Calculated properties

GeSi5 (Imm2)
functional: PBE
calculated band gap: 0.55 eV

cesium hexafluorobismuthate, film with its surfaces parallel to the (11-20) planes, about 8 Å thick, with H for the outermost F
functional: PBEsol
calculated band gap: 3.86 eV